Simulation summary

Crystal  System  Theory  Remark  Result
α-cristobalite SiO2(101) with 4.9 single silanols per nm²  V atom (in ClH2NOV; bonded to O, N and Cl, and to O of the surface) of the adsorbed product of the step O-VOCl2* + NH3 → O-VOCl(NH2)* + HCl (earlier: VOCl3 binds at O-H and loses Cl as HCl), coverage 0.61 per nm²  r2SCAN ΔSCF on r2SCAN+rVV10 geometries  not checked against measurements; the product may have lower forms; less sure, as electrons probably drifted into a level that the hole pulls down; less sure for a transition metal in a compound  V 2p3/2 CLS (ref. V bonded to O and 3 Cl in VOCl3 gas) -1.23 eV; screening contribution to the V 2p3/2 CLS with respect to V bonded to O and 3 Cl in VOCl3(g) -0.76 eV
hydroxylated α-Al2O3(0001), with 15.3 bridging OH per nm²  V atom (in Cl2OV; bonded to O and 2 Cl, and to 3 O of the surface) of the adsorbed product of the step O-H* + VOCl3 → O-VOCl2* + HCl, coverage 0.73 per nm²  PBEsol ΔSCF on r2SCAN+rVV10 geometries  not checked against measurements; the product may have lower forms; less sure, as electrons probably drifted into a level that the hole pulls down; less sure for a transition metal in a compound  V 2p3/2 CLS (ref. V bonded to O and 3 Cl in VOCl3 gas) -3.36 eV